HSE06 on r2SCAN geometries run on underdense amorphous InGaZnO₄ of density 4.75 g/cm³, In atom (bonded to 6 O at 2.15 to 2.32 Å), defect-free, melt-quenched sample 7 (remark: such values missed their lab check, which had only other elements; a learned potential made the glass) finished: quadrupole coupling C_Q of ¹¹⁵In = -159 MHz
HSE06 hybrid DFT run on amorphous indium zinc oxide with an atomic In:Zn ratio of 1:2, O vacancy (charge +1; the missing O was bonded to 4 In; nearest metals In at 1.9 Å, In at 2.1 Å, In at 2.5 Å, Zn at 2.9 Å and In at 2.9 Å) (remark: not checked against measurements; a learned potential made the glass; it may ionize in a larger cell) finished: energy relative to the mean of the two neighbouring charge states (positive if this form is never stable) = 0.25 eV
HSE06 (partly with r2SCAN force constants) + T-matrix and Boltzmann transport run on Ge, Se at a substitutional site, defect charge q = 0, n_def = 1 × 10^20 cm^-3, T = 300 K, RTA solution (remark: the same calculation in r2SCAN missed its lab check; rough, as its electronic state depends on the k-points; the force constants are rough) finished: phonon frequency (below which 50% of the heat is carried) = 0.99 THz, phonon mean free path (below which 50% of the heat is carried) = 770 nm
RPBE//rev-vdW-DF2 run on the reaction 3 Ir(s) + SiH(CH3)3(g) → Ir3Si(s) + 1/2 C(s) + 5/2 CH4(g) (remark: not checked against measurements) finished: electronic reaction energy = -1.81 eV, reaction free energy with each gas at 1 bar (200 °C) = -2.54 eV, reaction free energy with each gas at 1 bar (300 °C) = -2.69 eV, reaction free energy with each gas at 1 bar (400 °C) = -2.83 eV
rev-vdW-DF2 run on HCOOH* → CHOH* + O* on Mo(110) precovered with 5.3 Cl/nm², 1.12 nm² surface supercell (remark: this method missed its lab check on clean surfaces' barriers; the barrier may be too high, as the path starts above the reactants' lowest state; the layer rearranges into a higher form than its reference, and a lower one may exist; any barrier to entering the layer is left out) finished: energy of the transition state relative to the gas-phase reactant = -0.67 eV
r2SCAN+rVV10 run on HfSiO₄ (amorphous), one N2 molecule, passing through a ring of 1 Hf, 5 Si and 6 O at one periodic cell's bottleneck, centred 1.87 Å from the nearest atom of the undisturbed structure, closest contact 2.42 Å between N of the gas and O of the glass (remark: not checked against measurements; a learned potential made the glass) finished: barrier to permeation (highest point of the easiest path through the glass, relative to the free gas) = 1.76 eV, barrier to diffusion (highest point of the easiest path through the glass, relative to the lowest site) = 1.80 eV, zero-point correction to the barrier to permeation = 0.06 eV
PW6B95-D3(BJ)//ωB97X-D3(BJ) run on intermediate in the insertion channel leading to Al(SiHCl₂)(CH₃)₂ in the gas-phase AlH(CH₃)₂ + SiCl₂ reaction, off-pathway species, S = 0, with both reactant-side and product-side bonds (remark: not checked against measurements) finished: enthalpy at 298 K relative to the separated reactants = -133.6 kJ/mol
HSE06 (relaxed in HSE06) run on V_O+2H complex in a-InGaZnO (In:Ga:Zn = 1:1:2) (remark: a learned potential made the glass; not checked against measurements) finished: standard deviation over sites of the reaction energy per H of filling the vacancy from H2 gas (charge 0 when empty and 0 when filled, Fermi level at the conduction band minimum) = 0.18 eV, standard deviation over sites of the reaction energy per H of filling the vacancy from H2 gas (charge +2 when empty and 0 when filled, Fermi level at the conduction band minimum) = 0.24 eV
r2SCAN+rVV10 run on clean TiN (100) facet, inhibitor layer of diethyl sulfide (bound by Et2S → C2H5S* + C2H5*), surface cell area 1.78 nm², 0.6 molecules nm⁻² finished: fraction of the surface covered by the molecules' van der Waals spheres = 0.23, diameter of the widest opening = 9.9 Å, mean height of the molecules' top atoms above the surface = 4.1 Å
DFT-LDA run on wz-Al₀.₆₇Sc₀.₃₃N with a cation-site B concentration of 8.33%, (0001) epitaxial film, +2% biaxial strain, alloy modeled by one Al₂₈Sc₁₆B₄N₄₈ SQS (remark: the same calculation in r2SCAN+rVV10 missed its lab check) finished: optical permittivity perpendicular to c = 5.60, optical permittivity along c = 6.00
HSE06 hybrid DFT run on O vacancy close to the Si(001)/HfO₂ interface, 4.2 Å deep in a-HfO₂ on the lower Si(001) face, interface 2, 3 Hf neighbours (remark: one site in one model; the defect moves or rebonds away from this site) finished: net spin moment (charge state +2) = 0.00 μB, shortest distance across the vacancy, Hf-Hf (charge state +2) = 3.25 Å
B2GP-PLYP-D3(BJ)//ωB97X-D3(BJ) run on gas-phase dissociative electron attachment e⁻ + Ta(NEt2)2 → Ta(NEt2)⁻ + NEt2 (remark: not checked against measurements) finished: thermochemical threshold energy at 0 K = 4.05 eV
ωB97M-V/C-PCM//B3LYP-D4 run on aqueous Ge–Si oxidation reaction between H₂O₂ and the Ge(GeH₃)(SiH₃)(OH)–SiH₃ molecular cluster model of SiGe, 3 additional explicit water molecules, 1 M etchant, stepwise oxidation (remark: this method missed its lab check; ωB97M-V's barriers for Ge and SiGe are far above those from measured etch rates) finished: Gibbs energy barrier at 25 °C (largest rise from the reactants or any minimum reached first) = 83.5 kJ/mol, log10 of the Eyring rate per bond in s⁻¹ (25 °C, 1 mol/L of etchant) = -1.8
HSE06 + one-dimensional multiphonon theory run on GaN, N on the Ga site, net spin moment: 0 μB for charge 0, 1 μB for charge -1, metastable defect configuration for charge 0 (remark: such values missed their lab check badly, and real capture can be far faster) finished: direct multiphonon capture cross-section at 300 K (electron capture at charge 0) = 3.5e-16 cm², direct multiphonon capture cross-section at 150 K (electron capture at charge 0) = 3.3e-16 cm², direct multiphonon capture cross-section at 450 K (electron capture at charge 0) = 4.2e-16 cm², direct multiphonon capture coefficient at 300 K (electron capture at charge 0) = 9e-09 cm³/s, activation energy of the capture cross-section near 300 K (electron capture at charge 0) = 0.01 eV
r2SCAN + T-matrix and Boltzmann transport run on 4H-SiC in P63mc, Au on Si's site, 4H polytype, hexagonal (h) Si site, neutral, 3 unpaired electrons, 1e20 defects/cm³, averaged over directions (remark: this method missed its lab check; leaves out scattering by the defect's spin or reorientation) finished: lattice thermal conductivity at 300 K (free paths limited by boundaries to 20 nm) = 25.5 W/(m K), lattice thermal conductivity at 300 K (free paths limited by boundaries to 100 nm) = 55.8 W/(m K), lattice thermal conductivity at 300 K (free paths limited by boundaries to 1000 nm) = 88.9 W/(m K)
r2SCAN meta-GGA run on Si in Fd-3m, ordered alloy formed by replacing 1 out of every 32 Si atoms with As, Si₃₁As (I-43m), uncharged cell finished: mean lattice constant a (of the host's cell) = 5.440 Å, volume change per As atom (from the pure host) = 0.0 Å³
DFT (PBEsol) run on CoAl in Pm-3m, free-standing (100) slab, 1.27 nm thick,, 9 atomic planes, both outermost planes Al, [011] transport at 300 K (remark: not checked against measurements) finished: ballistic conductance per width (Fermi level shifted by -0.2 eV) = 9.08 G₀/nm, ballistic conductance per width (Fermi level shifted by -0.1 eV) = 8.97 G₀/nm, ballistic conductance per width (Fermi level shifted by +0.1 eV) = 11.8 G₀/nm, ballistic conductance per width (Fermi level shifted by +0.2 eV) = 14.3 G₀/nm
r2SCAN-D4//ωB97X-D3(BJ) run on gas-phase dissociative electron attachment e⁻ + MoCp2F → MoCpF + Cp⁻ (remark: not checked against measurements) finished: thermochemical threshold energy at 0 K = 1.58 eV
r2SCAN+SOC + Boltzmann transport with a constant mean free path run on BaPd in Cmcm, r2SCAN structure, axes a < c < b (remark: not checked against measurements) finished: transverse orbital magnetoresistance Δρ/ρ (averaged over three axes, with field times mean free path at 100 T nm) = 5.8 %, transverse orbital magnetoresistance Δρ/ρ (averaged over three axes, with field times mean free path at 1000 T nm) = 150 %, longitudinal orbital magnetoresistance Δρ/ρ (averaged over three axes, with field times mean free path at 100 T nm) = 1.5 %, longitudinal orbital magnetoresistance Δρ/ρ (averaged over three axes, with field times mean free path at 1000 T nm) = 21 %
DD-PBE0 on HSE06 geometries run on β-Si₃N₄, defect pair of C replacing N and B replacing Si, charge -1, spin 1/2, on the N site with 3 Si at a mean 1.73 Å, about Cs symmetry, nucleus: N with 3 Si at 1.72 to 1.74 Å, 2.92 Å from the atom with the most spin, mean of 2 alike finished: isotropic ¹⁴N hyperfine coupling a = 2.75 MHz, axial ¹⁴N hyperfine coupling b (A∥ = a + 2b) = 0.77 MHz, quadrupole coupling eQVzz/h of ¹⁴N = -2.35 MHz, net spin on the atom (in its Voronoi cell) = 0.012 electrons
r2SCAN meta-GGA run on alpha-quartz SiO2 in P3221, P on O's site, net spin 0 μB at charge +3 and 1 μB at charge +2 (remark: it has rearranged away from the named sites; one charge is never the lowest (negative U); a lower electronic state was found; an unsure charge correction; such values missed their lab check) finished: relaxation energy (charge +3, from the geometry of charge +2) = 1.67 eV, relaxation energy (charge +2, from the geometry of charge +3) = 2.61 eV
DD-PBE0 run on an O vacancy in amorphous In-Ga-Zn oxide (In:Ga:Zn = 5:1:6), 162-atom sample no. 3 (remark: a learned potential made the glass; not checked against measurements) finished: transition level below conduction band (+2/0, between each charge's most stable site) = -0.14 eV
ωB97M-V/SMD//B3LYP-D4 with no outer waters run on aqueous conversion of [Cu(C7H5O2)(H2O)2] (T-shaped, singlet, ligand bound by 1 carboxyl O) to [Cu(C7H5O2)(H2O)3] (seesaw, singlet, ligand bound by 1 carboxyl O), balanced by liquid water; ligand, in any protonation state: benzoate (remark: not checked against measurements) finished: standard Gibbs energy change at 25 °C = 7.2 kJ/mol
HSE06 on r2SCAN+rVV10 geometries run on zinc and zirconium co-doped AlN, hexagonal BN-like polymorph with planarity enforced, 16.7% and 16.7% of cation sites respectively, σ = 0, single SQS configuration, Al₃₂Zn₈Zr₈N₄₈ (remark: not checked against measurements) finished: energy relative to the wurtzite phase = 162.2 meV per formula unit